DFT results

At the r2SCAN level, fcc-Ir(100) + 1 Ti adatom/cell (118 Å² surface cell) shows an avg. Ir-Ti bond length, deposit–substrate of 2.67 Å.